Simulation summary

Stillinger-Weber (force field) gives orthorhombic CdZn3S2Te2 [#35] (uniaxially strained by +0.5% along [001]) an E_strained − E_unstrained of 0.115 meV atom⁻¹ and a uniaxial stress σ (positive in tension) of 0.292 GPa. CHGNet 0.3.0 (machine-learned potential) predicts that a sheet of PtSSe (+1.2% biaxial strain in its plane) has an E_strained − E_unstrained of 1.494 meV atom⁻¹ and a mean normal membrane stress (tension positive) of 0.464 N/m. PET-OMat-S (machine-learned potential) gives a 2D sheet of W2Te3S (-1.5% in-plane biaxial strain) an E_strained − E_unstrained of 5.550 meV atom⁻¹ and a mean normal membrane stress (tension positive) of -1.755 N/m. SevenNet-0 (machine-learned potential) gives orthorhombic MgHf2O5 [#63] ((010)-plane biaxial strain: -1%) an E_strained − E_unstrained of 2.086 meV atom⁻¹ and an average in-plane stress (σxx + σyy)/2 (tensile > 0) of -2.498 GPa. PET-MAD-S 1.6 (machine-learned potential) predicts that dolomite-type MgCdC2O6 [R-3] (-1% biaxial strain in the (0001) plane) has an E_strained − E_unstrained of 1.508 meV atom⁻¹ and an average in-plane stress (σxx + σyy)/2 (tensile > 0) of -2.389 GPa. PET-OMat-S (machine-learned potential) gives ilmenite TiFeO3 [#148] (sheared by +4.5% between the [1-100] and [0001] axes) an E_strained − E_unstrained of 2.252 meV atom⁻¹ and a shear stress of 1.641 GPa. MACE-MPA-0 (machine-learned potential) gives orthorhombic CuBiSCl2 [#63] (uniaxially strained by -2% along [010]) an E_strained − E_unstrained of 0.520 meV atom⁻¹ and a uniaxial stress σ (positive in tension) of -0.374 GPa. SevenNet-0+D3(BJ) (machine-learned potential) gives trigonal InGa7Se7S [#156] (uniaxially strained by -1% along [11-20]) an E_strained − E_unstrained of 0.553 meV atom⁻¹ and a uniaxial stress σ (positive in tension) of -0.703 GPa.